r2SCAN run on CuPt2RhO6 (space group Cmmm) finished: elastic constant (C11) = 318 GPa, elastic constant (C12) = 157 GPa, elastic constant (C13) = 126 GPa, elastic constant (C22) = 363 GPa, elastic constant (C23) = 163 GPa, elastic constant (C33) = 335 GPa
r2SCAN run on titanium disulfide (space group I4/m) (remark: elastically unstable) finished: elastic constant (C11) = 55.3 GPa, elastic constant (C12) = 46.3 GPa, elastic constant (C13) = 25.8 GPa, elastic constant (C33) = 132 GPa, elastic constant (C44) = 36.7 GPa, elastic constant (C66) = 12.2 GPa
r2SCAN run on Ti2Ni2Ir2ZnAl (space group P-4m2) finished: elastic constant (C11) = 261 GPa, elastic constant (C12) = 168 GPa, elastic constant (C13) = 196 GPa, elastic constant (C33) = 254 GPa, elastic constant (C44) = 118 GPa, elastic constant (C66) = 129 GPa
r²SCAN+rVV10 run on C22H22O4 (space group P-1) finished: elastic constant (C45) = 1.9 GPa, elastic constant (C46) = 1.1 GPa, elastic constant (C56) = -0.4 GPa
r²SCAN+rVV10 run on Ba3Sb4O (space group P21/c) finished: elastic constant (C46) = -3.1 GPa
r2SCAN run on Y5ZrIr6 (space group Cmmm) finished: elastic constant (C44) = 58.0 GPa, elastic constant (C55) = 59.4 GPa, elastic constant (C66) = 22.9 GPa
r2SCAN run on Ba2SrGe2 (space group C2/c) finished: elastic constant (C46) = -1.3 GPa
r²SCAN+rVV10 run on zirconium diselenide (space group I4/m) (remark: elastically unstable) finished: elastic constant (C16) = -10.9 GPa